Simulation summary

the reaction Mo(CH2CHCH2)(CO)2* → Mo(CO)2* + CH2CHCH2* on Mo(111) was studied in rev-vdW-DF2 (remark: the barrier may be far too high, as the path may not begin at the reactant's lowest pose), where its Mo-C distance in the transition state (breaking bond) equals 3.36 Å, its magnitude of the transition state's imaginary frequency (rigid slab) equals 43 cm-1, its net Bader charge on the adsorbate in the transition state equals -2.43 e and its zero-point correction to the forward barrier equals -0.06 eV.